r2SCAN ΔSCF predicts that C on O's site next to a vacancy of O in HfZrO4 in Pc (polar orthorhombic phase, Hf and Zr in alternate (001) planes, charge +2, on the O site with 2 Hf at 2.04 to 2.14 Å and 1 Zr at 2.17 Å and the O site with 2 Zr at 2.03 to 2.16 Å and 1 Hf at 2.13 Å, atom: Hf with 5 O at 2.07 to 2.14 Å and 1 C at 2.17 Å, 2.2 Å from the defect) (remark: such values missed their lab check, which had only other elements; the frozen core may make Hf's shifts 10 to 20% too large) has a Hf 4f XPS chemical shift relative to the defect-free host of -0.41 eV, an initial-state contribution to the Hf 4f core-level shift relative to the perfect crystal of -0.19 eV and a core-hole screening component of the hafnium 4f XPS chemical shift vs. the defect-free crystal of -0.22 eV.
r2SCAN ΔSCF on HSE06 geometries gives a Hf atom (bonded to 7 O at 2.05 to 2.37 Å; 1.4 Å into the amorphous HfO2 from the interface) in a stack of amorphous HfO2 film on amorphous In3GaZn2O8 (remark: atoms' shifts narrowly missed their lab check; one small model of the interface; the frozen core made Hf's shifts 21% too large in test molecules) a Hf 4f binding energy shift relative to the average inside the amorphous HfO2 of 0.21 eV.
r2SCAN ΔSCF gives Ba on Hf's site in monoclinic HfO2 in P21/c (charge -2, atom: Hf with 7 O at 2.01 to 2.36 Å, 3.4 Å from the defect) (remark: such values missed their lab check, which had only other elements; the frozen core may make Hf's shifts 10 to 20% too large) a Hf 4f XPS chemical shift relative to the defect-free host of -0.63 eV, an initial-state contribution to the Hf 4f core-level shift relative to the perfect crystal of -0.60 eV and a core-hole screening component of the hafnium 4f XPS chemical shift vs. the defect-free crystal of -0.03 eV.
r2SCAN ΔSCF on HSE06 geometries gives a Hf atom (bonded to 7 O at 2.09 to 2.34 Å; 4.9 Å into the amorphous HfO2 from the SiO2/HfO2 interface nearest the channel's upper face) in a stack of Si(001) channel with Al-doped HfO2/SiO2 as gate dielectric (remark: atoms' shifts narrowly missed their lab check; one small model of the interface; a final state kept from drawing electrons into an empty level; the frozen core made Hf's shifts 21% too large in test molecules) a Hf 4f binding energy shift relative to the average inside the amorphous HfO2 of 0.07 eV.
HSE06 ΔSCF gives a Hf atom (bonded to 7 O at 2.02 to 2.34 Å; 4.0 Å into the orthorhombic HfO2 from the interface) in a stack of orthorhombic HfO2(100) film on an amorphous SiO2 substrate (remark: atoms' shifts narrowly missed their lab check; one small model of the interface; the frozen core made Hf's shifts 21% too large in test molecules) a Hf 4f BE shift (vs. mean line inside orthorhombic HfO2) of -0.07 eV.
HSE06 ΔSCF predicts that a Hf atom (bonded to 6 O at 2.02 to 2.35 Å; 5.0 Å into the amorphous HfO2 from the interface) in a stack of amorphous La2O3 film on amorphous HfO2 (remark: atoms' shifts narrowly missed their lab check; one small model of the interface; the frozen core made Hf's shifts 21% too large in test molecules) has a Hf 4f binding energy shift relative to the average inside the amorphous HfO2 of -0.28 eV.
r2SCAN ΔSCF predicts that a Hf atom (bonded to 7 O at 2.07 to 2.38 Å and 1 F at 2.61 Å; bonded to the added F; 3.4 Å into the amorphous HfO2 from the electrode's outer plane) at F on O's site (1.9 Å into the amorphous HfO2 from the electrode's outer plane) in a stack of amorphous HfO2 layer between (001)-oriented TiN electrodes with an additional 5.2 oxygen atoms per square nanometre (remark: atoms' shifts narrowly missed their lab check; one small model of the interface; the stack has a lower, rebuilt form; a final state screened by an electron from the metal, up to 1 eV under the poorly screened one; the shift's zero is unsure by a few tenths of an eV; the frozen core made Hf's shifts 21% too large in test molecules) has a Hf 4f core-level shift (CLS) referenced to the average binding energy 3 to 5.5 Å from the metal in amorphous HfO2 with the defect absent of 0.68 eV.
HSE06 ΔSCF on HSE06+D3(BJ) geometries predicts that a Hf atom (bonded to 6 O at 2.05 to 2.23 Å; 2.4 Å from the defect's centre; 5.5 Å into the amorphous HfO2 from the interface) at an O vacancy (charge +2; 6.1 Å into the amorphous HfO2 from the interface) in a stack of amorphous HfO2 on monolayer MoS2 (remark: atoms' shifts narrowly missed their lab check; one small model of the interface; includes a wider rearrangement of the stack; the frozen core made Hf's shifts 21% too large in test molecules) has a defect-induced shift in the Hf 4f binding energy of the same atom of 0.82 eV.
HSE06 ΔSCF on r2SCAN geometries predicts that Hf_Si–O_i in alpha-quartz SiO2 (charge -2, atom: Hf with 5 O at 1.96 to 2.07 Å, part of the defect) (remark: such values missed their lab check, which had only other elements; the frozen core may make Hf's shifts 10 to 20% too large) has a Hf 4f BE shift referenced to the hafnium-on-silicon defect with charge 0 of -2.37 eV.
r2SCAN ΔSCF on HSE06 geometries gives a Hf atom (bonded to 7 O at 2.04 to 2.26 Å; 6.4 Å into the orthorhombic HfO2 from the interface) in a stack of orthorhombic HfO2(100) film on an amorphous Al2O3 substrate (remark: atoms' shifts narrowly missed their lab check; one small model of the interface; the frozen core made Hf's shifts 21% too large in test molecules) a Hf 4f BE shift (vs. mean line inside orthorhombic HfO2) of -0.10 eV.
HSE06 ΔSCF predicts that a Hf atom (bonded to 6 O at 2.07 to 2.32 Å; 1.9 Å from the defect's centre; 1.4 Å into the orthorhombic Hf0.5Zr0.5O2 from the interface) at an O vacancy (charge 0; 0.4 Å into the orthorhombic Hf0.5Zr0.5O2 from the interface) in a stack of orthorhombic Hf0.5Zr0.5O2(100) film on an amorphous SiO2 substrate (remark: atoms' shifts narrowly missed their lab check; one small model of the interface; the alloy is an ordered stand-in; the frozen core made Hf's shifts 21% too large in test molecules) has a core-level Hf 4f binding-energy shift (relative to the mean line inside the orthorhombic Hf0.5Zr0.5O2 without the defect) of -0.74 eV.
r2SCAN ΔSCF on HSE06 geometries gives a Hf atom (bonded to 7 O at 2.07 to 2.26 Å; 5.2 Å into the amorphous HfO2 from the interface at the N face (000-1) of GaN) in a stack of HfO2/GaN(0001) (remark: atoms' shifts narrowly missed their lab check; one small model of the interface; the frozen core made Hf's shifts 21% too large in test molecules) a Hf 4f binding energy shift relative to the average inside the amorphous HfO2 of 0.13 eV.
HSE06 ΔSCF predicts that a Hf atom (bonded to 6 O at 2.03 to 2.25 Å; 1.1 Å into the amorphous HfO2 from the interface) in a stack of amorphous HfO2 film on amorphous InGa3Zn2O8 (remark: atoms' shifts narrowly missed their lab check; one small model of the interface; the frozen core made Hf's shifts 21% too large in test molecules) has a Hf 4f binding energy shift relative to the average inside the amorphous HfO2 of 0.23 eV.
r2SCAN ΔSCF on HSE06 geometries predicts that a Hf atom (bonded to 5 O at 1.90 to 2.14 Å; 5.7 Å into the amorphous HfO2 from the interface) in a stack of amorphous HfO2 film on amorphous In2O3 (remark: atoms' shifts narrowly missed their lab check; one small model of the interface; the frozen core made Hf's shifts 21% too large in test molecules) has a Hf 4f binding energy shift relative to the average inside the amorphous HfO2 of -0.26 eV.
r2SCAN ΔSCF on HSE06 geometries gives a Hf atom (bonded to 7 O at 1.99 to 2.83 Å; 2.9 Å into the amorphous HfO2 from the interface) in a stack of HfO2-covered, gallium-terminated GaAs(001) (remark: atoms' shifts narrowly missed their lab check; one small model of the interface; the frozen core made Hf's shifts 21% too large in test molecules) a Hf 4f binding energy shift relative to the average inside the amorphous HfO2 of -0.23 eV.
PBEsol ΔSCF on HSE06 geometries gives a Hf atom (bonded to 5 O at 2.02 to 2.42 Å and 1 N at 2.16 Å; bonded to the added N; 0.3 Å into the amorphous HfO2 from the interface) at an O vacancy with added NH (charge 0; 1.2 Å into the amorphous InGaZn4O7 from the interface) in a stack of amorphous HfO2 film on amorphous InGaZn4O7 (remark: atoms' shifts narrowly missed their lab check; one small model of the interface; the frozen core made Hf's shifts 21% too large in test molecules) a hafnium 4f binding energy minus its average over the interior of the amorphous HfO2 lacking the defect of -0.08 eV, an initial-state contribution to the Hf 4f core-level shift relative to the mean line position inside defect-free amorphous HfO2 of -0.01 eV and a Hf 4f final-state shift, referenced to the mean peak position in the interior of the pristine amorphous HfO2 of -0.07 eV.